Calculated properties

According to r2SCAN+rVV10, a T-phase (P42/nmc) ZrO$_2$ (101) film with 6 layers of metal ions and vacuum on both sides (indexed on a 3.6 × 3.6 × 5.2 Å cell, bare, doped with 2 Nd for Zr and 1 O vacancy per 45 Å² cell, dopants in the outermost cation layer) (remark: not checked against measurements) has a mean effective coordination number of Nd of 6.6, a mean bond length of Nd of 2.406 Å, a mean Bader charge of Nd of 2.17 e, a shortest distance from Nd to Nd of 3.57 Å, a shortest distance from Nd to O vacancy of 4.09 Å and a mean change in the bond vectors far from the dopants of 0.02 Å.

According to HSE06, Sc substituting for Hf paired with Ta substituting for Hf (ScHf–TaHf) in polar orthorhombic hafnium oxide [Pca2$_1$] (in its lowest form at each charge) (remark: the supercell may bias an open shell's anisotropy; its two charges lie on unlike sites or axes; not checked against measurements) has a transition level above the valence band top at a hydrostatic volume change of -1.5% (0/-1) of 4.891 eV, a transition level above the valence band top at a hydrostatic volume change of +1.5% (0/-1) of 4.787 eV, a transition level above the valence band top at -2% biaxial strain in the (001) plane (0/-1) of 4.891 eV, a transition level above the valence band top at +2% biaxial strain in the (001) plane (0/-1) of 4.787 eV, a transition level above the valence band top at -1% strain under uniaxial stress along [100] (0/-1) of 4.810 eV and a transition level above the valence band top at +1% strain under uniaxial stress along [100] (0/-1) of 4.861 eV.